When O incorporated on the N sublattice (O_N) (site 1 of 5) in Hf2TiV2N5 in #160 (sublattice concentration 1/20) is calculated with DFT (PBEsol) (remark: doubtful: the cells may be in different spin or electronic states, so their differences needn't come from the stated change), the net spin moment of the cell is 0.204 μB.

When Pb incorporated on the Tl sublattice (Pb_Tl) in Fr2TlRhF6 in #225 (sublattice concentration 1/4) is calculated with DFT (PBEsol), the net spin moment of the cell is 1 μB and the largest spin moment on one atom is 0.216 μB.

When a neutral Ca antisite on the W site (Ca_W) in Sr2CaWN4 in #31 (supercell of 32 atoms) is calculated with AM05, the net spin moment of the cell is 3.998 μB and the largest spin moment on one atom is 0.857 μB.

We ran DFT-LDA on Ca incorporated on the Ti sublattice (Ca_Ti) in ramsdellite TiO2 (x_Ca = 25%) and found that its net spin moment of the cell is 2 μB and its largest spin moment on one atom is 1.052 μB.

We ran DFT (r2SCAN) on the neutral F vacancy (V_F) in Rb2TeO2F4 in #87 (supercell of 36 atoms) and found that its net spin moment of the cell is 1 μB and its largest spin moment on one atom is 0.302 μB.

We ran DFT (r2SCAN) on Se substituting for Cl (next to 1 Co) in Cs3CoCl5 in I4/mcm (1 in 20) and found that its net spin moment of the cell is 13 μB and its largest spin moment on one atom is 2.638 μB.

When As substituting for S in Al2SSe2 in I41md (1 in 6) is calculated with DFT (PBEsol), the net spin moment of the cell is 1 μB and the largest spin moment on one atom is 0.404 μB.

When As substituting for Po (6-fold site) in RaPo3 in P4/mbm (1 in 24) is calculated with r²SCAN+D3(BJ) (remark: doubtful: the moment doesn't fit the electron count, so bands are partly filled on this k-mesh), the net spin moment of the cell is 0.763 μB and the largest spin moment on one atom is 0.241 μB.

When the neutral Cd vacancy (V_Cd) (site 3 of 5) in MgCd5S6 in #156 (supercell of 48 atoms) is calculated with r²SCAN+D4, the net spin moment of the cell is 1.915 μB and the largest spin moment on one atom is 0.355 μB.

When N substituting for O (4-fold site) in CaBi2SnO6 in R3 (1 in 18) is calculated with WC, the net spin moment of the cell is 1 μB and the largest spin moment on one atom is 0.629 μB.

When Br substituting for Te in wurtzite MgTe in P63mc (1 in 18) is calculated with mBEEF (remark: doubtful: the moment doesn't fit the electron count, so bands are partly filled on this k-mesh), the net spin moment of the cell is 0.748 μB and the largest spin moment on one atom is 0.023 μB.

We ran DFT (PBEsol) on the neutral Al vacancy (V_Al) (next to 4 As) in Al5As3Se3 in #6 (supercell of 33 atoms) (remark: doubtful) and found that its net spin moment of the cell is 0.258 μB and its largest spin moment on one atom is 0.030 μB.

We ran DFT (r2SCAN) on the neutral O vacancy (V_O) (next to 1 Co and 1 Ge) in melilite-type Sr2CoGe2O7 (supercell of 48 atoms) and found that its net spin moment of the cell is 12 μB and its largest spin moment on one atom is 2.543 μB.

We ran LDA+U on Cu incorporated on the Si sublattice (Cu_Si) in reidite (ZrSiO4) (sublattice concentration 1/4) and found that its net spin moment of the cell is 1 μB and its largest spin moment on one atom is 0.164 μB.

When Li substituting for Nb in wolframite-type ScNbO4 in P2/c (1 in 4) is calculated with PBEsol+SOC, the net spin moment of the cell is 4 μB, the largest spin moment on one atom is 0.663 μB and the largest orbital moment on one atom, in size is 0.005 μB.

We ran r²SCAN+rVV10 on the neutral Co vacancy (V_Co) in MgCoCuO4 in #74 (supercell of 28 atoms) (remark: doubtful: the moment doesn't fit the electron count, so bands are partly filled on this k-mesh) and found that its net spin moment of the cell is 10.15 μB and its largest spin moment on one atom is 0.996 μB.

We ran DFT-LDA on P incorporated on the S sublattice (P_S) in CaPd3S4 in #223 (sublattice concentration 1/16) (remark: doubtful: the moment doesn't fit the electron count, so bands are partly filled on this k-mesh) and found that its net spin moment of the cell is 0.778 μB and its largest spin moment on one atom is 0.384 μB.

When Br incorporated on the S sublattice (Br_S) (next to 1 Pb, 3 Rb and 2 Th) in Rb2ThPbS4 in #10 (x_Br = 12.5%) is calculated with MS1, the net spin moment of the cell is 1 μB and the largest spin moment on one atom is 0.265 μB.

When Ag incorporated on the Y sublattice (Ag_Y) in A-type Y2O3 (sublattice concentration 1/12) is calculated with DFT (PBEsol), the net spin moment of the cell is 2 μB and the largest spin moment on one atom is 0.587 μB.

When Ag substituting for Si (site 1 of 2) in SiSe2 in P21/c (6.25% Ag) is calculated with rVV10, the net spin moment of the cell is 1 μB and the largest spin moment on one atom is 0.160 μB.

When a neutral N vacancy (site 2 of 6) in InGa2Al5N8 in Pmm2 (32-atom cell) is calculated with DFT (r2SCAN) (remark: doubtful: the moment doesn't fit the electron count, so bands are partly filled on this k-mesh), the net spin moment of the cell is 0.625 μB and the largest spin moment on one atom is 0.097 μB.

We ran DFT (PBEsol) on the neutral Se vacancy (V_Se) in Cd4MnSe4Te in #82 (supercell of 30 atoms) and found that its net spin moment of the cell is 15 μB and its largest spin moment on one atom is 4.256 μB.

We ran DFT (r2SCAN) on Au substituting for Ge (4-fold site) in titanite-type CaGe2O5 in C2/c (1 in 8) and found that its net spin moment of the cell is 1 μB and its largest spin moment on one atom is 0.241 μB.

When Ag incorporated on the Zn sublattice (Ag_Zn) in ZnAl2O4 spinel in #227 (sublattice concentration 1/8) is calculated with r²SCAN+D3(BJ)-ATM, the net spin moment of the cell is 1 μB and the largest spin moment on one atom is 0.391 μB.